formula; space group; system; method; remark; result
WPd12; Im-3; (001) surface, 7.3 Å film; HSEsol; -; calculated energy gap 0.00 eV
Pt9TiSc2; #123; neutral vacant Pt site (site 3 of 4), supercell size: 24 atoms, reference: pure elements; LDA; doubtful: it includes the strain energy of another functional's geometry; defect formation energy 2.86 eV
V3Ti; #63; (001) facet, thickness t = 6.3 Å; PET-OMat-S (machine-learned potential); -; surface formation energy 2.00 J m⁻²
MnPt; #123; vanadium dopant on a Pt site, 1 of 16 replaced; GGA-PBEsol; -; "N(E) within ~0.4 eV of E_F 0.715 states/eV per atom; spin polarization ratio near the Fermi energy 5.76 %; total magnetic moment per cell 1.201 μ_B; maximum site-projected spin moment 3.427 μ_B"
MnAgBr3; #12; (110) facet, thickness t = 11.5 Å; r2SCAN+rVV10; doubtful: it includes the strain energy of another functional's geometry; surface formation energy 0.26 J m⁻²
SrPtGa2Si; Fmm2; -; HSE; -; calculated energy gap 0.00 eV
Mo7Nb9; #221; Ta dopant on a Nb site (next to 8 Nb), 1 of 18 replaced; vdW-DF3-opt1; -; N(E) within ~0.4 eV of E_F 0.762 states/eV per atom
Al5Au7; #12; Pd dopant on an Au site (next to 4 Al and 9 Au), 1 of 21 replaced; HSE; -; N(E) within ~0.4 eV of E_F 0.213 states/eV per atom
AgAu5Sc6; #65; (010) facet, thickness t = 14.3 Å; r²SCAN; -; "mean nearest-neighbor separation 2.834 Å; height difference between the highest and lowest nuclei in the film 12.19 Å; min. internuclear distance 2.765 Å"
GaY3Se2; #71; (010) facet, thickness t = 11.5 Å; HSE; -; calculated energy gap 0.00 eV
Pb6S5Te; #12; -; r2SCAN+SOC; doubtful: it includes the strain energy of another functional's geometry; formation energy from the elements -0.52 eV atom⁻¹
CoNi3Cu2; P4mm; (110) surface, 5.2 Å film; r²SCAN; -; "mean nearest-neighbor separation 2.425 Å; height difference between the highest and lowest nuclei in the film 3.508 Å; min. internuclear distance 2.376 Å"
ordered Ga0.8Al0.2Sb; #8; neutral vacant Ga site (site 2 of 4), 30-atom supercell; GGA-PBEsol; -; calculated HOMO-LUMO energy gap ΔE_HL 0.000 eV
Pt3YP; #6; -; r²SCAN; -; "lattice parameter a 3.976 Å; lattice parameter b 3.976 Å; lattice parameter c 5.487 Å"
MgZnSe2; Pna21; -; GAM; -; "orientationally averaged electronic relative permittivity ε_r,∞ 5.406; static refractive index n(0) averaged over directions 2.325"
L12 Ni3Sn; Pm-3m; Ag substituting for Ni, 1 in 24; rMS-RPBEl; doubtful: it includes the strain energy of another functional's geometry; energy of substitution 0.86 eV